| formula | case | functional | remark | interstitial free-surface segregation energy relative to bulk Rh, solute left where the cleavage places it (negative when bound) [eV] |
|---|---|---|---|---|
| N impurity at the Σ9 (221)[1-10] symmetric tilt grain boundary in face-centered cubic Rh | one solute atom per 0.87 nm² | DFT-r2SCAN | not checked against measurements; the host has moments that may be an artifact | -2.09 |